NbCu4 [I4/m] by LDA -> mean density of states in a window of roughly ±0.2 eV centred on E_F 0.662 states/eV per atom
HfPt2 [I4/mmm] by LDA (VWN) -> mean density of states in a window of roughly ±0.2 eV centred on E_F 0.568 states/eV per atom, mean Fermi velocity ⟨v_F⟩ 4.181 10⁵ m/s
TaMo6 [R-3m] by LDA -> mean density of states in a window of roughly ±0.2 eV centred on E_F 0.503 states/eV per atom
V2Co3Al [P4/mmm] by WC -> mean density of states in a window of roughly ±0.2 eV centred on E_F 0.777 states/eV per atom, spin polarisation of the electronic states near the Fermi level 67.22 %, largest single-site spin moment (m_max) 1.287 Bohr magnetons
AlSnSbTe4 [R3m] by optPBE-vdW -> mean density of states in a window of roughly ±0.2 eV centred on E_F 0.074 states/eV per atom
Sc2ZrPd3 [P4/mmm] by r²SCAN+SOC -> mean density of states in a window of roughly ±0.2 eV centred on E_F 0.839 states/eV per atom
YCo3B2 [P6/mmm] by PBEsol -> mean density of states in a window of roughly ±0.2 eV centred on E_F 0.534 states/eV per atom
Zn4NiAu [P4/mmm], on the lattice of Pt4NiAu by HSE06 -> mean density of states in a window of roughly ±0.2 eV centred on E_F 0.267 states/eV per atom
ScHfRuNi [F-43m] by PBEsol -> mean density of states in a window of roughly ±0.2 eV centred on E_F 0.675 states/eV per atom, mean Fermi velocity ⟨v_F⟩ 4.479 10⁵ m/s, isotropic shear modulus μ (Hill approximation) 58.44 GPa, Young's modulus E in the Hill approximation 156.7 GPa, c11 224.1 GPa, c12 133.3 GPa
NbAuAl [P63/mmc] by HSE06 -> mean density of states in a window of roughly ±0.2 eV centred on E_F 0.385 states/eV per atom, isotropic shear modulus μ (Hill approximation) 79.58 GPa, Young's modulus E in the Hill approximation 206.9 GPa, c11 293.2 GPa, c12 142.4 GPa, c13 106.6 GPa
Rh2NiIn4 [I4/mmm] by PBEsol -> mean density of states in a window of roughly ±0.2 eV centred on E_F 0.527 states/eV per atom, isotropic shear modulus μ (Hill approximation) 47.26 GPa, Young's modulus E in the Hill approximation 126.9 GPa, c11 162.2 GPa, c12 119.3 GPa, c13 116.1 GPa
RuIr5 [Cmmm], +3% biaxial strain in the (001) plane by PBEsol -> mean density of states in a window of roughly ±0.2 eV centred on E_F 0.928 states/eV per atom, energy difference ΔE with respect to the unstrained lattice 48.96 meV per atom, mean in-plane stress (negative in compression) 17.82 GPa
Ni2In3 [P-3m1], +1% biaxial strain in the (11-20) plane by MS0 -> mean density of states in a window of roughly ±0.2 eV centred on E_F 0.318 states/eV per atom
TaNbSi2C4 [P3m1], -3% biaxial strain in the (10-10) plane by PBEsol (remark: doubtful) -> mean density of states in a window of roughly ±0.2 eV centred on E_F 0.331 states/eV per atom
MgTaAu2 [I4/mmm], on the lattice of MgTaIr2 by HSE06 -> mean density of states in a window of roughly ±0.2 eV centred on E_F 0.386 states/eV per atom, mean Fermi velocity ⟨v_F⟩ 6.478 10⁵ m/s
Au2Cu3AgIn2 [C222] by optB88-vdW (remark: doubtful) -> mean density of states in a window of roughly ±0.2 eV centred on E_F 0.313 states/eV per atom
In5PSb4 [R3m] by optB86b-vdW -> mean density of states in a window of roughly ±0.2 eV centred on E_F 0.050 states/eV per atom
Y2Mn2CSi2 [C2/m], at 1.5 GPa by r²SCAN -> mean density of states in a window of roughly ±0.2 eV centred on E_F 0.477 states/eV per atom, spin polarisation of the electronic states near the Fermi level -18.66 %, largest single-site spin moment (m_max) 1.792 Bohr magnetons
Ca3AuN [Pm-3m] by r²SCAN -> mean density of states in a window of roughly ±0.2 eV centred on E_F 0.505 states/eV per atom
CaAg3Ga2 [Cmmm], -2% biaxial strain in the (001) plane by MS2 -> mean density of states in a window of roughly ±0.2 eV centred on E_F 0.315 states/eV per atom
PdIn3Zn4 [P4/mmm] by r²SCAN -> mean density of states in a window of roughly ±0.2 eV centred on E_F 0.301 states/eV per atom
YRhPtPd [Pmmm] by HSE06 -> mean density of states in a window of roughly ±0.2 eV centred on E_F 0.806 states/eV per atom, mean Fermi velocity ⟨v_F⟩ 4.157 10⁵ m/s, isotropic shear modulus μ (Hill approximation) 67.82 GPa, Young's modulus E in the Hill approximation 178.5 GPa, polycrystalline Poisson's ratio ν (Hill average) 0.316, longitudinal sound speed in the polycrystalline material 4.540 km/s
Ru5Al2 [R-3m], on the lattice of Fe5Al2 by PBEsol -> mean density of states in a window of roughly ±0.2 eV centred on E_F 0.945 states/eV per atom, spin polarisation of the electronic states near the Fermi level 7.55 %, largest single-site spin moment (m_max) 0.725 Bohr magnetons
Er3InO [Pm-3m], on the lattice of Sc3InO by WC (remark: doubtful: differences from other cells or methods may come from unequal k-meshes, smearings or other settings) -> mean density of states in a window of roughly ±0.2 eV centred on E_F 8.275 states/eV per atom, spin polarisation of the electronic states near the Fermi level -96.75 %
RhAl3 [Pmmn] by LDA -> mean density of states in a window of roughly ±0.2 eV centred on E_F 0.117 states/eV per atom
TaNb2Ru2N5 [P3m1] by r²SCAN -> mean density of states in a window of roughly ±0.2 eV centred on E_F 0.852 states/eV per atom
Ag2NiAl3 [P4/mmm] by optB88-vdW -> mean density of states in a window of roughly ±0.2 eV centred on E_F 0.289 states/eV per atom
Ti4C2SnP [P-6m2] by optB88-vdW -> mean density of states in a window of roughly ±0.2 eV centred on E_F 0.354 states/eV per atom
CaPdCu2 [R3m] by HSE06 -> mean density of states in a window of roughly ±0.2 eV centred on E_F 0.308 states/eV per atom, mean Fermi velocity ⟨v_F⟩ 8.662 10⁵ m/s
Ba2Pt2Zn [Immm] by HSE03 -> mean density of states in a window of roughly ±0.2 eV centred on E_F 0.515 states/eV per atom
Nb2CSb MAX phase by optB88-vdW -> mean density of states in a window of roughly ±0.2 eV centred on E_F 0.593 states/eV per atom
Sc2Sn [P63/mmc] by r²SCAN+SOC -> mean density of states in a window of roughly ±0.2 eV centred on E_F 1.423 states/eV per atom